Computed values

the aqueous cleavage of the Si-Si bond of Si(OH)3-SiH2PH2 (a cluster model of phosphorus-doped silicon) by F⁻ (with 3 extra explicit water molecules and 1 M etchant, via an associative route) was studied in ωB97M-V/SMD//B3LYP-D4 (remark: this method missed its lab check), where its Gibbs energy barrier at 25 °C (largest rise from the reactants or any minimum reached first) equals 40.4 kJ/mol, its log10 of the Eyring rate per bond in s⁻¹ (25 °C, 1 mol/L of etchant) equals 5.7 and its log10 of the second-order Eyring rate constant per bond in L mol⁻¹ s⁻¹ (25 °C, dilute limit) equals 5.7.